Q: What does GGA-PBEsol give for the ZrTiSi2 (0 1 0) surface in Pmn2_1 (film thickness 6.7 Å)?
A: The work function is 2.73 eV.

Task: estimate the GGA-PBEsol result for a (111) thin film of ZrIr3 (about 9 Å thick, with aluminum in place of the outermost iridium).
Answer: work function 4.01 eV

Task: estimate the LDA result for the ThCr2Si2-type BaRh2As2 (1 0 1) surface (film thickness 3.8 Å).
Answer: work function 4.55 eV

Task: estimate the LDA result for the (11-20) surface of Sn5SSe4 in R-3m (6.3 Å film).
Answer: work function 4.36 eV

Task: estimate the LDA result for the Hf2TiCN2 (0 1 0) surface in Imm2 (film thickness 6.8 Å).
Answer: work function 3.00 eV

Q: What does GGA-PBEsol give for a Ti dopant on a Sb site (site 2 of 3) in a sheet of BiSb3Se2Te4 (1 of 6 replaced) (remark: doubtful)?
A: The work function is 4.32 eV.

Task: estimate the GGA-PBE result for the K5Ca2Bi3 (1 0 0) surface in I4/mmm (film thickness 8.5 Å).
Answer: work function 2.52 eV

Task: estimate the GGA-PBEsol result for the WCoB (0 0 1) surface in Pnma (film thickness 6.6 Å).
Answer: work function 4.34 eV

Q: What does GGA-PBE give for a (110) thin film of CoAl (thickness ≈ 8 Å)?
A: The work function is 4.69 eV.

Task: estimate the HSE result for the β-MoSi2 (0001) surface in P6_222 (film thickness 6.6 Å).
Answer: work function 4.19 eV
As measured, MoSi2 (I4/mmm) has a work function of 4.5 eV.

Task: estimate the GGA-PBE result for the ScVGe4 (1 1 0) surface in F222 (film thickness 6.6 Å).
Answer: work function 4.43 eV

Q: What does r²SCAN give for the Li5In4 (11-20) surface in P-3m1 (film thickness 4.7 Å)?
A: The work function is 3.22 eV.

Q: What does LDA give for a sheet of WPI in P63mc (2 layers) (remark: doubtful)?
A: The work function is 3.37 eV.

Task: estimate the rVV10 result for the L10 CoPt (1 1 0) surface in P4/mmm (film thickness 7.6 Å).
Answer: work function 5.33 eV

Task: estimate the GGA-PBEsol result for the Fe2Si (10-10) surface in P-3m1 (film thickness 6.7 Å).
Answer: work function 4.70 eV

Task: estimate the r²SCAN+rVV10 result for the C54 TiGe2 (0 1 0) surface in Fddd (film thickness 6.4 Å).
Answer: work function 4.71 eV

Task: estimate the LDA result for the Pd3In (1 1 1) surface in Pm-3m (film thickness 4.5 Å).
Answer: work function 5.20 eV

Task: estimate the GGA-PBEsol result for a neutral Zr vacancy (site 1 of 2) in a sheet of HfZr2TaS8 (24-atom cell).
Answer: work function 6.49 eV

Q: What does GGA-PBE give for the L12 ScIn3 (1 1 1) surface (film thickness 10.3 Å)?
A: The work function is 4.05 eV.

Task: estimate the GGA-PBE result for a (10-10) thin film of NiCdSn2 (thickness ≈ 7 Å, indices referred to the ordered cell).
Answer: work function 4.12 eV

Task: estimate the GGA-PBE result for the Ru3Ni (1 1 0) surface in Pmmm (film thickness 6.5 Å).
Answer: work function 5.15 eV

Task: estimate the r²SCAN result for a (10-10) thin film of CaGa2 (thickness ≈ 8 Å).
Answer: work function 4.62 eV

Q: What does GGA-PBE give for the Pd2Ni3 (1 0 0) surface in C2/m (film thickness 3.7 Å)?
A: The work function is 4.87 eV.

Q: What does GGA-PBEsol give for the Cu (0 0 1) surface (film thickness 5.5 Å)?
A: The work function is 4.75 eV.
Experiment gives it a work function of 4.59 eV (fcc, single crystal, (001) face).

Q: What does LDA give for the ZrTi2N3 (0 0 1) surface in Immm (film thickness 9.3 Å)?
A: The work function is 3.75 eV.

Q: What does revPBE give for the (101) surface of CsMn2P2 in I4/mmm (7.3 Å film)?
A: The work function is 3.40 eV.

Q: What does GGA-PBE give for the PdNiSi2 (0 1 0) surface in Pmc2_1 (film thickness 11.9 Å)?
A: The work function is 4.29 eV.

Q: What does GGA-PBEsol give for a P dopant on a Se site (site 1 of 3) in a sheet of PdTa2S3Se3 (1 of 9 replaced)?
A: The work function is 5.50 eV.

Task: estimate the r²SCAN+rVV10 result for a 2D form of FeNbSe4 in Cm (2-layer-thick film) (remark: doubtful).
Answer: work function 5.04 eV

Q: What does PW91 give for the V3Ga (0 1 0) surface in Cmmm (film thickness 8.3 Å)?
A: The work function is 4.21 eV.

Task: estimate the LDA result for a 2D form of MoSeTe in P2_1/m (1L).
Answer: work function 4.91 eV

Task: estimate the PW91 result for the B1 InN (0 0 1) surface (film thickness 11.6 Å).
Answer: work function 4.24 eV